Calculated properties

crystal  case  theory  remark  ionization rate constant K_iz for Maxwellian electrons at T_e = 2 eV [m³/s]  ionization rate constant K_iz for Maxwellian electrons at T_e = 3 eV [m³/s]  ionization rate constant K_iz for Maxwellian electrons at T_e = 5 eV [m³/s]  ionization rate constant K_iz for Maxwellian electrons at T_e = 10 eV [m³/s]
gaseous Ta(NH2)  name: amidotantalum  binary-encounter-Bethe (BEB) theory on Hartree-Fock orbitals with an ωB97M-V threshold  not checked against measurements; its ionization threshold is unsure; Hartree-Fock's electronic state may differ from DFT's  1.5e-15  7e-15  2.8e-14  9.6e-14